DFT results

Crystal & Space group & Case & Functional & Remark & Result \\
\hline
rhombohedral NiCo₂CuAl₄ & R-3m & - & BLYP & doubtful: it includes the strain energy of another functional's geometry & enthalpy of formation -0.46 eV atom⁻¹ \\
tetragonal Ca₂RuZnO₆ & I4/m & - & r2SCAN+D3(BJ)-ATM & - & magnetic moment per atom 0.20 μB per atom \\
trigonal TiRuNi₂Si₅ & P3m1 & - & r2SCAN-L & - & calculated band gap 0.00 eV \\
orthorhombic V₂MoO₈ & Cmm2 & - & r2SCAN & - & enthalpy of formation -2.32 eV atom⁻¹ \\
tetragonal ScAg₅As & P4/mmm & +1% biaxial strain in the (001) plane & PBEsol & - & density of states N(E) averaged over approximately E_F ± 0.2 eV 0.512 states/eV per atom; E_strained − E_unstrained 0.690 meV atom⁻¹; ⟨σ_∥⟩ (tension positive) 0.687 GPa \\
monoclinic AuAs₃O₈ & C2/m & - & r2SCAN & doubtful & enthalpy of formation -1.02 eV atom⁻¹ \\
rhombohedral ordered Cd₀.₈Zn₀.₂S & R3m & +1.6% biaxial strain in the (0001) plane & Stillinger-Weber (force field) & - & E_strained − E_unstrained 5.407 meV atom⁻¹; ⟨σ_∥⟩ (tension positive) 2.234 GPa \\
tetragonal CaMnO₂ & P4/mmm & spins parallel & PBEsol & - & a 3.804 Å; lattice constant c 3.208 Å; mass per unit volume 4.544 g/cc; nearest-neighbor distance averaged over all atoms 2.048 Å \\